| Formula | System | Theory | Remark | C 1s XPS chemical shift vs. C on the Si site (q = 0) [eV] |
|---|---|---|---|---|
| alpha-quartz SiO2 | Na_i-C_Si, charge +1, atom: C with 4 O at 1.36 to 1.43 Å, part of the defect | HSE06 ΔSCF on r2SCAN geometries | such values missed their lab check | 1.04 |